Simulation summary

Pb2AgCuS2F2 in P-4m2, tetragonal
functional: HSE
calculated lowest direct bandgap: 2.627 eV
reciprocal of the direction-averaged inverse hole effective mass: 0.791 mₑ

AgNCO in Cmcm, orthorhombic
functional: GW (G₀W₀@r2SCAN)
calculated lowest direct bandgap: 3.893 eV

C8H8N2S2 in C2/c, monoclinic, at 3 GPa
functional: revPBE0
calculated lowest direct bandgap: 2.741 eV

CdZn4Se4Te in R3m, -1% biaxial strain in the (0001) plane
functional: r²SCAN
calculated lowest direct bandgap: 0.167 eV

Sr2SnH8 in C2/m, monoclinic, +1% isotropic strain within the (001) plane
functional: DD-r2SCANH
calculated lowest direct bandgap: 4.421 eV

Sr2HfSnO6 in Fm-3m, cubic, at 10 GPa
functional: HSE
calculated lowest direct bandgap: 6.351 eV

CH2ClI in Pna21, orthorhombic, +1% isotropic strain within the (001) plane
functional: HSE06+D3(BJ)
calculated lowest direct bandgap: 4.738 eV
reciprocal of the direction-averaged inverse hole effective mass: 2.685 mₑ

AgCdGaTe2Se in Cc, monoclinic, +1.5% isotropic strain within the (100) plane
functional: PBEsol0
calculated lowest direct bandgap: 1.501 eV

Mg6SeS2Te3 in P31m, +0.5% biaxial strain in the (0001) plane
functional: r²SCAN
calculated lowest direct bandgap: 2.235 eV

double perovskite Sr2AlTaO6 in Fm-3m, cubic
functional: TPSSh
calculated lowest direct bandgap: 4.589 eV
median photon energy of the optical transitions: 10.37 eV

Pb2Zn5S4Se3 in R3m
functional: r²SCAN
calculated lowest direct bandgap: 1.182 eV

Ga3AlTeSe3 in P3m1, trigonal, at 1 GPa
functional: HSE06+D3
calculated lowest direct bandgap: 1.438 eV
reciprocal of the direction-averaged inverse hole effective mass: 0.330 mₑ